We ran r2SCAN-D4//ωB97X-D3(BJ) on the gas-phase dissociation SnH2Cl → SnH2 + Cl (remark: not checked against measurements) and found that its bond dissociation energy at 0 K is 3.05 eV.

When the reaction HNC(g) → CN(g) + H(g) (parent molecule: hydrogen isocyanide) is calculated with r2SCAN-D4//ωB97X-D3(BJ) (remark: not checked against measurements), the bond dissociation energy at 0 K is 4.69 eV.

When the gas-phase dissociation CuCp(thf) → CuCp + THF (thf: tetrahydrofuran) is calculated with r2SCAN-D4//ωB97X-D3(BJ) (remark: not checked against measurements), the bond dissociation energy at 0 K is 1.31 eV.

We ran PBE0-D3(BJ)//ωB97X-D3(BJ) on the gas-phase dissociation Ni(MeCp)2 → Ni(MeCp) + MeCp (remark: not checked against measurements) and found that its bond dissociation energy at 0 K is 3.50 eV.